According to r2SCAN+rVV10, TiO₂ (101) [I4₁/amd] with an YbIn (110) overlayer (remark: this method failed a lab check: work of separation) has an ideal work of separation of 1.92 J/m^2.
At the r2SCAN+rVV10 level, P63/mmc Mg(10-11) on Pm-3m VTc(100), fit 3 shows an ideal work of separation of 3.39 J/m^2, a minimum distance across the interface d_min of 2.75 Å and a contact potential difference (CPD) of -0.0928 eV.
According to r2SCAN+rVV10 with HSE06 band edges, the WS₂ (0001)/Ba₃V₂O₈ (0001) interface has a valence band discontinuity ΔEv (positive if higher in WS₂) of 0.162 eV and a conduction band discontinuity ΔEc (positive if higher in WS₂) of -3.68 eV.
According to r2SCAN+rVV10, AlB2-type YSi₂ (112̄0) with a Pt (111) overlayer, coincidence cell 4 has an ideal work of separation of 3.84 J/m^2, a minimum distance across the interface d_min of 2.32 Å and a contact potential difference (CPD) of 1.99 eV.